DFT results

Formula; Space group; Case; Method; Remark; Result
amorphous indium gallium zinc oxide with an atomic ratio of In:Ga:Zn = 1:2:1; -; "In atom (bonded to 6 O; 3.73 Å from the defect) at an O vacancy (charge +2; the missing O was bonded to 1 In and 2 Zn; nearest metals Zn at 2.0 Å, In at 2.0 Å, Zn at 2.1 Å, Ga at 3.5 Å and In at 3.7 Å)"; HSE06 on r²SCAN geometries; "such values missed their lab check, which had only other elements; a learned potential made the glass; includes a lasting rearrangement of the glass"; ¹¹⁵In NMR quadrupolar coupling parameter C_Q -139 MHz
rhombohedral MoS2; -; Mn_i; r²SCAN+rVV10 with HSE06 band edges; "a lower state may be missing; a charge may not be stable; a further charge may be stable"; lowest stable charge state -1 e
O vacancy with added 2 H near the interface of amorphous Al2O3 on ZnO(11-20); -; within non-crystalline Al2O3, 0.5 Å from interface no. 1; r²SCAN; "one site in one model; not checked against measurements"; energy released on binding 2 free H atoms at constant charge 0 5.65 eV
monoclinic BiSbTe3; P2/m, No. 10; Zr_Sb, alloy with ordered site occupancies; r²SCAN+rVV10; -; "Zr–Te nearest-neighbour bond length for charge +1 2.94 Å; Zr displacement from the ideal lattice site, charge state +1 0.14 Å"
adsorbate-free Rh(111) surface; -; ordered monolayer of the phosphonic acid C12H24F3O3P (R-PO(OH)2 → RPO3H* + ½ H2, R = 12,12,12-trifluorododecyl), packing density 4.6 molecules/nm², 2 per supercell; optB88-vdW on rev-vdW-DF2 geometries; not checked against measurements; per-molecule reaction energy ΔE_r (from the uncoated surface and gaseous reactant, ΔE_r < 0 favorable) -2.94 eV
SiH3 on Si(111) terminated by one H atom per surface Si atom; -; coverage 0.87 per nm², reacted: SiH4 (with H from the surface, unbound); ωB97M-V//r²SCAN+rVV10; "not checked against measurements; other products may be lower"; E_ads for reactive adsorption from the gas phase (negative if exothermic) -0.70 eV
vacancy-compensated Er-doped Pca2₁ ZrO2, Er on 6.25% of cation sites and vacancies on 1.56% of O sites; -; (001) epitaxial film, biaxial strain of 0%, alloy modelled by one Zr30Er2O63 SQS, spatially uniform switching by oxygen transit through the metal planes, via Pbcm; r²SCAN+rVV10; 4f levels left out; "saddle-point volume per cation site 33.43 Å^3; calculated E_gap (at the transition state) 3.59 eV"
an As dangling bond (backed by two Ga and one As) with Se in place of the As near the interface of Al2O3 on As-terminated GaAs(001); -; 1.2 Å into the GaAs from interface 2, the lower As-terminated (001) face of GaAs against Al2O3; HSE06; "one site in one model; shallow levels aren't counted"; "equilibrium trap charge state with the Fermi level at E_v of GaAs 0.00 e; stable defect charge state at E_F = E_C of GaAs -2 e"
short-circuited Ag(111)/HfO2(111)/Ag(111) capacitor with the film in the ferroelectric Pca2_1 phase; -; single-domain film of 6 cation layers, sharp interfaces, fcc Ag electrodes strained to the film lattice, P relative to cubic fluorite; LDA on r²SCAN+rVV10 geometries; "not checked against measurements; the electrode is strained by up to 7.0%; an electrode reconstructed"; out-of-plane electric field in the film (negative when opposite to the polarization) -4.0 MV/cm
monoclinic ZrO2; P21/c; Hf on Zr's site next to Si on Zr's site, charge -1, spin 1/2, about C1 symmetry, nucleus: O with 3 Zr at 2.08 to 2.14 Å, 2.84 Å from the atom with the most spin; HSE06; -; atomic p spin population ρ_p (PAW sphere) 0.017 electrons
HfO2; Pca21; C on O's site next to a vacancy of O, charge +1, spin 1/2, on the O site with 4 Hf at a mean 2.18 Å and the O site with 4 Hf at a mean 2.18 Å, about C1 symmetry, nucleus: O with 3 Hf at 2.03 to 2.13 Å, 2.78 Å from the atom with the most spin; HSE06; "this charge is never the stable one; the electron may be partly the host's own"; "oxygen-17 hyperfine interaction tensor eigenvalue closest to zero -6.25 MHz; ¹⁷O A-tensor eigenvalue of intermediate magnitude -6.40 MHz; largest-magnitude principal value of the ¹⁷O hyperfine tensor -25.9 MHz; A_iso^core(¹⁷O) 5.20 MHz"
amorphous indium gallium zinc oxide with an atomic ratio of In:Ga:Zn = 2:1:1; -; "Zn atom (bonded to 4 O; 3.51 Å from the defect) at an O vacancy holding one H (charge -1; as H on metal; the missing O was bonded to 1 In and 2 Ga; nearest metals Ga at 1.9 Å, Ga at 2.0 Å, In at 2.3 Å, In at 3.0 Å and Zn at 3.5 Å)"; LAK on r²SCAN geometries; "such values missed their lab check; a learned potential made the glass; it may ionize in a larger cell; metals trap two of the electrons, and in HSE06 such forms are almost never as stable as charge +1; the sign means little, as η is near 1"; QCC C_Q for Zn-67 22.7 MHz